Computed values

PBEsol gives AgAsO₃ (110) [C2/m] (8.2 Å thick film) a calculated min. direct gap of 1.390 eV.
HSE06 gives SrH₂PbO₂Br₂ [Cm] a calculated min. direct gap of 4.260 eV.
PBEsol predicts that YLaO₂Te (100) [I4mm] (8.0 Å thick film) has a calculated min. direct gap of 1.353 eV.
HISS predicts that a freestanding sheet of InSb₃STe₅ [Cm] (number of layers: 3) has a calculated min. direct gap of 0.725 eV.
HISS gives double perovskite NbAlCa₂O₆ (010) (5.4 Å thick film) a calculated min. direct gap of 5.428 eV.
HSE03 predicts that SnCaBa (001) [Pnma] (9.6 Å thick film) has a calculated min. direct gap of 0.515 eV.
HISS predicts that SnCuSbSe₃ [P2₁/m] has a calculated min. direct gap of 0.963 eV and a harmonic average of the effective mass of holes over crystal directions of 0.325 m_0.
r2SCAN gives a freestanding sheet of PtSn₂Se₆ [C2/m] (number of layers: 2) a calculated min. direct gap of 1.256 eV.
PBEsol predicts that the (010) surface of PbSnSSe [Cm] (8.5 Å film) has a calculated min. direct gap of 1.040 eV.
PBEsol gives CsBrF₆ (11-20) [R-3m] (14.4 Å thick film) a calculated min. direct gap of 3.550 eV.
r²SCAN+D3(BJ) gives a freestanding sheet of TiHf₃S₃Se₅ [Pm] (number of layers: 2) a calculated min. direct gap of 0.477 eV.
TASK predicts that In₂ScN₃ [P3m1] has a calculated min. direct gap of 1.547 eV.
HSE06 predicts that La3ScO6 [Amm2] has a calculated min. direct gap of 5.248 eV.
LDA predicts that a freestanding sheet of Al₂Si₂P₃Br₃ [P31m] (layer number N = 1) has a calculated min. direct gap of 2.408 eV.
HSE06 predicts that HfLa₂MgO₆ [R-3] has a calculated min. direct gap of 6.371 eV and a harmonic average of the effective mass of holes over crystal directions of 1.049 m_0.
As measured, bulk HfO2 (phase not stated) has a smallest direct gap of 5.9 eV. HISS+SOC predicts that HfO₂ (101) [P4₂/nmc] (5.8 Å thick film) has a calculated min. direct gap of 6.989 eV.